Compound & Symmetry & Method & Remark & Electron effective mass [electron masses] \\
\hline
CsKZrF$_{6}$ & P312 & DFT-PBEsol & - & 0.63 \\
In3Al2As3P2 & R3m & DFT-PBEsol & - & 0.05 \\
Ba2PtSe & P4/mmm & DFT-PBEsol & doubtful: two programs disagree under PBEsol & 0.28 \\
BaAu2SnS4 & I222 & DFT-PBEsol & - & 0.40 \\
HfSiGe$_{2}$O$_{8}$ & Cmmm & DFT (LDA) & - & 0.36 \\
Co$_{2}$P$_{2}$SeS & P2$_{1}$ & HSEsol & doubtful & 1.98 \\
Si$_{3}$Ge$_{7}$ & R3m & MS-PBEl & - & 0.26 \\
LuInTa$_{2}$O$_{8}$ & Cm & DFT-r2SCAN & - & 1.33 \\
CdAsP & C2 & DFT-PBEsol & - & 0.26 \\
K$_{2}$CaHfS$_{4}$ & P2/m & DFT-PBEsol & - & 0.53 \\
In2ZrF6 & C2/m & SCAN+rVV10 & - & 2.17 \\
CsZnP & P$\bar{6}$m2 & DFT-r2SCAN & doubtful & 0.22 \\
NaCP & Cc & DFT-HSE06 & doubtful & 0.79 \\
Rb$_{2}$KAt$_{3}$ & P$\bar{3}$m1 & TM & - & 0.28 \\
Na$_{2}$LiAgAu$_{2}$C$_{6}$ & C2 & r2SCAN+D4 & doubtful & 0.34 \\
KBeP & P$\bar{6}$m2 & DFT-r2SCAN & - & 0.52 \\
LaNaOS & P4/nmm & DFT-PBEsol & - & 0.47 \\
aluminium niobate (AlNbO$_{4}$) & Cmmm & DFT-PBEsol & - & 0.84 \\
SnHfO$_{3}$ & R$\bar{3}$c & DFT-HSE06 & - & 0.39 \\
RbSrCO$_{3}$F & P$\bar{6}$m2 & DFT-PBEsol & - & 0.56 \\
Zn$_{5}$S$_{2}$Te$_{3}$ & I$\bar{4}$m2 & TASK & - & 0.18 \\
TaRuP & F$\bar{4}$3m & r2SCAN+rVV10 & - & 0.30 \\
Mg$_{2}$Cd$_{3}$S$_{2}$Te$_{3}$ & Imm2 & HLE17 & - & 0.21 \\
Y$_{5}$InN$_{6}$ & P2/m & DFT-r2SCAN & - & 0.28 \\